crystal; space group; case; functional; remark; surface energy per unit area [J m⁻²]
AgMgGaSe3(101); P21; -; r²SCAN; -; 0.32
La3Ni6Al2(110); Im-3m; -; r²SCAN; -; 1.04
Ba2ZnO3(100); C2/c; -; r²SCAN+rVV10; -; 0.89
TaBe(100); Cmcm; -; PBEsol; -; 2.97
P4O3S6(110); P21/m; -; r²SCAN+rVV10; -; 0.14
Zr4PTe5(001); C2/m; -; r²SCAN; -; 0.28
Fe3Pd13; Amm2; (111) surface; r²SCAN; -; 1.55
TaWB(151); Cmcm; -; r²SCAN; -; 3.68
BaAu3Bi3(11-20); P63/m; -; r²SCAN; -; 0.46
Ta3AsTe3(12-31); P63/m; -; PBEsol; -; 0.92
trilithium arsenate(230); Pmn21; -; r²SCAN; -; 0.57
β-silver(I) molybdate(100); -; -; r²SCAN+U+rVV10; -; 0.66
Ta3Ni4(001); I4/mmm; no spin; r²SCAN; -; 2.57
HfTi3C2; P-3m1; (10-12) surface; r²SCAN; -; 2.09
NbPt2; Immm; (013) surface; r²SCAN; -; 2.30
AgCuSe2(021); P21/c; -; r²SCAN; -; 0.27
Er6MnBi2(11-20); P-62m; -; r²SCAN; -; 0.96
triclinic copper metavanadate(010); -; -; r²SCAN+rVV10; -; 1.02
Ca3NiTi8F40(100); P1; -; PBEsol; -; 0.14
YRhGa3Ge; I4mm; (116) surface; r²SCAN; -; 1.11
Cu8Mg4Ge4Te15Se; Cm; (010) surface; r²SCAN; -; 0.42
Ta4GaB(211); P4/nbm; -; r²SCAN; -; 2.82
Na2ZnSiS4; I-4; (101) surface; r²SCAN; perhaps lowered by a distortion; 0.41
SrIrGa3(001); I4mm; -; r²SCAN; -; 0.94